Computed values

Pt2AgZn2, (100) thin film, about 7 Å thick (on the ordered crystal's own axes), with Pd for the outermost Pt by r2SCAN meta-GGA -> work function 4.4 eV
Pd3Sn4 in R-3m, rhombohedral, (10-11) surface plane, 11.0 Å film by mTASK -> work function 4.1 eV
CoPtCu2 in I4/mmm, tetragonal, (100) surface plane, 3.6 Å film by AM05 -> work function 4.7 eV
SrAuBi in P-6m2, hexagonal, (11-20) surface plane, 11.9 Å film by HLE17 -> work function 4.0 eV
BaSc2S3 in P-3m1, (11-20) surface, 5.7 Å film by HSE06 hybrid DFT -> work function 2.2 eV
SrNi2Ga2, (101) thin film, about 12 Å thick (on the ordered crystal's own axes) by r2SCAN meta-GGA -> work function 4.2 eV
TaRu2 in I4_1/amd, tetragonal, (001) surface plane, 12.0 Å film by r2SCAN meta-GGA -> work function 4.9 eV
TaMoN2 in P-6m2, hexagonal, (11-20) surface plane, 5.7 Å film by r2SCAN meta-GGA -> work function 3.7 eV
MgYPdAg in F-43m, (110) surface, 7.2 Å film by HSE06 hybrid DFT -> work function 3.4 eV
Ta2Te3, neutral Ta vacancy defect (11-fold site) in a sheet, 30-atom cell by MS-PBEl (remark: doubtful) -> work function 4.5 eV
ScHf3Pt2 in Pmc2_1, orthorhombic, (010) surface plane, 8.1 Å film by r2SCAN meta-GGA -> work function 3.6 eV
ScHfAg in Pnma, (001) surface, 18.1 Å film by DFT (PBEsol) -> work function 3.8 eV
Pd3Cu7 in C2/m, (100) surface, 19.3 Å film by HISS (remark: doubtful) -> work function 4.3 eV
TiRu3P2 in Pmc2_1, orthorhombic, (010) surface plane, 20.4 Å film by r2SCAN meta-GGA -> work function 4.0 eV
CaPd2SiP in I4mm, tetragonal, (100) surface plane, 4.1 Å film by DFT (PBEsol) -> work function 3.9 eV
OsBiSe in P21/c, (010) surface, 9.6 Å film by WC -> work function 4.5 eV
GdVO3 in Pnma, (100) surface, 8.4 Å film by DFT (PBEsol) (remark: not the ground state) -> work function 3.3 eV
Sc3CoAl3Sn2 in P-62m, hexagonal, (10-10) surface plane, 6.0 Å film by r²SCAN+rVV10 -> work function 4.1 eV
Ti2In2N in R-3m, rhombohedral, (11-20) surface plane, 7.8 Å film by DFT (PBEsol) -> work function 3.7 eV
TaPt in Pmma, orthorhombic, (100) surface plane, 11.5 Å film by r²SCAN+rVV10 -> work function 5.0 eV
Sr2NiCu in R3m, rhombohedral, (11-20) surface plane, 8.3 Å film by HISS -> work function 2.6 eV
MgZr2Rh in P4mm, tetragonal, (110) surface plane, 6.8 Å film by HSE06 hybrid DFT -> work function 3.8 eV
AuCu2 in I4/mmm, (110) surface, 8.6 Å film by r2SCAN meta-GGA -> work function 4.9 eV
Zr4N3 in I4/mmm, tetragonal, (100) surface plane, 6.8 Å film by DFT-LDA -> work function 2.6 eV
Sn2SbSe4 in Fdd2, orthorhombic, (100) surface plane, 10.4 Å film by r²SCAN+rVV10 -> work function 5.3 eV
ZrCoSi3 in Cmmm, orthorhombic, (100) surface plane, 5.7 Å film by r2SCAN meta-GGA -> work function 4.7 eV
NbRh5 in Cmmm, orthorhombic, (100) surface plane, 5.7 Å film by DFT (PBEsol) -> work function 4.8 eV
VSiTe in P4/nmm, tetragonal, two-dimensional (2D) nanosheet, 2 layers by r2SCAN meta-GGA -> work function 4.6 eV
NiAlP, (110) thin film, about 12 Å thick (on the ordered crystal's own axes) by SOGGA -> work function 4.4 eV
Heusler Ni2MnIn, (110) surface plane, 4.2 Å film by AM05 -> work function 4.2 eV
SnSeTe in C2/m, (110) surface, 11.4 Å film by DFT (PBEsol) -> work function 4.7 eV
Sr2Ir2CuSi3 in Amm2, orthorhombic, (010) surface plane, 4.2 Å film by DFT (PBEsol) -> work function 3.2 eV